The (110) surface of Zn2SnO4 in Cmmm (14.4 Å film) was studied in GW (G0W0 from r²SCAN), where its theoretical VBM–CBM gap equals 3.22 eV.

monoclinic SSe<sub>7</sub>TaW<sub>3</sub> in Cm was studied in r²SCAN+rVV10 (remark: doubtful: the cell's symmetry or starting geometry may have kept it from a lower structure), where its DOS near E<sub>F</sub> (about ±0.4 eV) equals 0.248 states/eV per atom.

Within MACE-MPA-0+D3(BJ) (machine-learned potential), triclinic Bi<sub>4</sub>O<sub>11</sub>Ta<sub>2</sub> in P-1 is found to have an E<sub>form</sub> of -2.19 eV per atom.

A neutral yttrium-on-germanium antisite (site 2 of 3) in tetragonal Cu<sub>3</sub>GaGe<sub>4</sub>Y<sub>2</sub> in P-4m2 (30-atom simulation cell, with respect to the elemental phases) was studied in DFT-HSE06 (remark: doubtful: it includes the strain energy of another functional's geometry), where its formation enthalpy equals 1.62 eV.

tetragonal Al<sub>2</sub>CaRh<sub>2</sub> in P4/nmm was studied in DFT-PBEsol, where its E<sub>form</sub> equals -0.75 eV per atom.

A copper substitutional on silicon in tetragonal La<sub>4</sub>SbSi<sub>2</sub> in I-42d (1 of 8 replaced) was studied in TM, where its DOS near E<sub>F</sub> (about ±0.4 eV) equals 0.769 states/eV per atom.

Ba2Mg3Si4 in C2/m was studied in r²SCAN+rVV10, where its DOS near E<sub>F</sub> (about ±0.4 eV) equals 0.253 states/eV per atom.

Within DFT-PBEsol, a (110) slab of tetragonal Cu<sub>4</sub>MoPt<sub>5</sub> in P4/mmm (5.8 Å thick film) is found to have a DOS near E<sub>F</sub> (about ±0.2 eV) of 0.902 states/eV per atom.

Within PET-OMat-S (machine-learned potential), a (110) slab of orthorhombic CoCu<sub>2</sub>Pt<sub>3</sub> in Pmm2 (4.3 Å thick film) is found to have a surface energy of 1.53 J m-2.

Neutral interstitial lithium in monoclinic CaO<sub>4</sub>Sb<sub>2</sub> in C2/m (periodic cell with 28 atoms) was studied in HSE06+D3(BJ), where its theoretical largest E<sub>g</sub> near the Fermi energy equals 2.430 eV, its theoretical gap between the highest occupied and lowest unoccupied levels equals 0.857 eV, its total spin magnetic moment of the cell equals 1 μ_B and its maximum site-projected spin moment equals 0.069 μ_B.

Within DFT-PBEsol, a sodium substitutional on calcium in orthorhombic calcium thiosilicate in Fddd (1 of 8 replaced) is found to have a substitution energy E<sub>sub</sub> of 3.28 eV.

Within DFT-HSE06, a (001) slab of orthorhombic plumbic oxide in Pnma (5.6 Å thick film) is found to have a theoretical min. direct gap of 1.277 eV.

trigonal ordered Sn<sub>0.25</sub>Ge<sub>0.75</sub> in P3m1 was studied in DFT-r2SCAN, where its lattice parameter along the a axis equals 4.149 Å and its lattice parameter c equals 13.84 Å.

Within DFT-HSE06, a lead substitutional on antimony in rhombohedral NiSbSn in R-3m (1 of 8 replaced) is found to have a DOS near E<sub>F</sub> (about ±0.4 eV) of 0.407 states/eV per atom.

Within vdW-DF-cx, a sheet of rhombohedral Se<sub>4</sub>Sn<sub>3</sub> in R-3m (layer number N = 1) (remark: doubtful: it includes the strain energy of another functional's geometry) is found to have an E<sub>form</sub> of -0.39 eV per atom.

Within DFT (LDA), a zinc substitutional on mercury (next to 1 S and 3 Se) in monoclinic Hg<sub>3</sub>SSe<sub>2</sub> in Cm (1 of 18 replaced) (remark: doubtful: it includes the strain energy of another functional's geometry) is found to have a substitution energy E<sub>sub</sub> of -0.95 eV.

A (10-11) slab of rhombohedral AgCl<sub>3</sub>Mg in R-3 (10.7 Å thick film) was studied in DFT-r2SCAN, where its mean nearest-neighbour distance equals 2.445 Å, its z<sub>max</sub> − z<sub>min</sub> of the slab's atomic positions equals 10.60 Å and its smallest interatomic separation equals 2.356 Å.

Within optB86b-vdW, a lead substitutional on germanium in L12 GeNi<sub>3</sub> in Pm-3m (1 of 8 replaced) is found to have a DOS near E<sub>F</sub> (about ±0.4 eV) of 0.726 states/eV per atom.

monoclinic Ba<sub>3</sub>SSe<sub>2</sub> in C2/c was studied in PBE0, where its theoretical largest E<sub>g</sub> near the Fermi energy equals 3.644 eV and its theoretical gap between the highest occupied and lowest unoccupied levels equals 3.644 eV.

The (010) surface of Ti3Ru in Immm (6.7 Å film) was studied in DFT-r2SCAN, where its mean nearest-neighbour distance equals 2.563 Å, its z<sub>max</sub> − z<sub>min</sub> of the slab's atomic positions equals 4.583 Å and its smallest interatomic separation equals 2.529 Å.

Within DFT-HSE06, a neutral gallium-site vacancy (12-fold site) in trigonal Ga<sub>5</sub>IrSc<sub>3</sub> in P31m (periodic cell with 27 atoms) is found to have a DOS near E<sub>F</sub> (about ±0.4 eV) of 0.320 states/eV per atom.

Within SG4, YHfCu4 in P4/mmm (remark: doubtful: it includes the strain energy of another functional's geometry) is found to have an E<sub>form</sub> of -0.13 eV per atom.

A neutral magnesium-on-yttrium antisite in hexagonal AgCuMg<sub>3</sub>Y<sub>3</sub>Zn in P-6 (periodic cell with 27 atoms) was studied in DFT (LDA), where its DOS near E<sub>F</sub> (about ±0.4 eV) equals 0.771 states/eV per atom.

Within DFT-PBEsol, monoclinic CoCu<sub>2</sub>Ni<sub>4</sub> in C2/m is found to have a V/N of 10.6 Å3/atom.

Within DFT-HSE06, wurtzite magnesium selenide is found to have a V/N of 26.3 Å3/atom.

Within DFT-HSE06, a (110) slab of tetragonal Al<sub>5</sub>CoRu<sub>4</sub> in P4/mmm (4.2 Å thick film) is found to have a DOS near E<sub>F</sub> (about ±0.2 eV) of 0.393 states/eV per atom, a near-E<sub>F</sub> spin polarization of -2.33 % and a maximum site-projected spin moment of 1.656 μ_B.

tetragonal Al<sub>4</sub>Pt<sub>11</sub>Sn in P4/mmm (intermediate pair configuration) was studied in DFT-HSE06 (remark: doubtful: it includes the strain energy of another functional's geometry), where its pair interaction energy E<sub>int</sub> (negative values indicate attraction) equals 0.710 eV.

A neutral native fluorine interstitial in trigonal F<sub>6</sub>InNaTi in P312 (periodic cell with 27 atoms) was studied in DFT-r2SCAN, where its total spin magnetic moment of the cell equals 1 μ_B.

Pb substituting for Bi in Ti6NbBi in Amm2 (1 in 4) was studied in DFT-PBEsol, where its substitution energy E<sub>sub</sub> equals 0.24 eV.

Within DFT-PBEsol, a (11-20) slab of rhombohedral Al<sub>2</sub>NiSr in R3m (4.2 Å thick film) is found to have a surface energy of 1.12 J m-2.

Within DFT (LDA), a (001) slab of monoclinic N<sub>3</sub>Sr<sub>2</sub>V in C2/c (18.3 Å thick film) is found to have an ionization potential of 4.19 eV.

Within DFT-HSE06, a neutral germanium-site vacancy (site 3 of 6) in monoclinic Ge<sub>6</sub>STe<sub>5</sub> in Pm (24-atom simulation cell, with respect to the elemental phases) (remark: doubtful: it includes the strain energy of another functional's geometry) is found to have a formation enthalpy of 1.09 eV.